substitutional Zr on the Se site in freestanding 1T-ZrSe2 monolayer by rev-vdW-DF2 (remark: a shallow level, mostly set by the cell's size; depends on the cell's size; the same atoms are lower as another defect; such values missed their lab check) => transition level above valence band (+1/0) 0.33 eV, transition level below conduction band (+1/0) 0.13 eV, transition level relative to the vacuum level (+1/0) -5.43 eV